Simulation summary

Task: estimate the r²SCAN+D3(BJ) result for SiF4 in I-43m.
Answer: Voigt–Reuss–Hill shear modulus 4.80 GPa, VRH Young's modulus 12.45 GPa, elastic stiffness coefficient c11 12.08 GPa, elastic stiffness coefficient c12 9.19 GPa and elastic stiffness coefficient c44 10.09 GPa

Task: estimate the SevenNet-0 (machine-learned potential) result for AgCu4NiSn2 in Pm.
Answer: Voigt–Reuss–Hill shear modulus 22.95 GPa, VRH Young's modulus 64.65 GPa, polycrystalline Poisson's ratio ν (Hill average) 0.408, longitudinal wave speed cL in a polycrystal 4.026 km s⁻¹, polycrystalline shear wave velocity 1.584 km s⁻¹ and elastic-constant Debye temperature TD 217.0 K

Q: What does SevenNet-l3i5 (machine-learned potential) give for Pt5Cu in Amm2?
A: The Voigt–Reuss–Hill shear modulus is 41.72 GPa, the VRH Young's modulus is 117.2 GPa, the ΔE relative to Cmmm is 37.19 meV/atom, the polycrystalline Poisson's ratio ν (Hill average) is 0.405, the longitudinal wave speed cL in a polycrystal is 3.728 km s⁻¹ and the polycrystalline shear wave velocity is 1.487 km s⁻¹.

Q: What does PET-MAD-S 1.6 (machine-learned potential) give for Cd2Zn4SSe5 in Cm?
A: The Voigt–Reuss–Hill shear modulus is 24.36 GPa, the VRH Young's modulus is 64.10 GPa, the polycrystalline Poisson's ratio ν (Hill average) is 0.316, the longitudinal wave speed cL in a polycrystal is 4.150 km s⁻¹, the polycrystalline shear wave velocity is 2.154 km s⁻¹ and the elastic-constant Debye temperature TD is 248.6 K.